First-principles data

We ran r²SCAN on ordered Si0.5Ge0.25Sn0.25(010) surface (space group Fmm2) (9.7 Å film, hydrogen-capped) and found that its ionization energy is 4.5 eV.
We ran HSE06 on Zr substituting for Sc in Mg6LaSc (space group P4/mmm) (1 in 4) (remark: doubtful: it includes the strain energy of another functional's geometry) and found that its substitution energy is 0.6 eV.
When the (110) surface of Cu2STe (space group I-42d) (7.7 Å film) is calculated with LDA, the density of states within about 0.2 eV of the Fermi level is 0.532 states/eV per atom.
We ran PET-OMAD-S (machine-learned potential) on the point defect Lu_Y (8-fold site) in Y5Ge3O (space group P6_3/mcm) (1 in 20) and found that its substitution energy is 0.1 eV.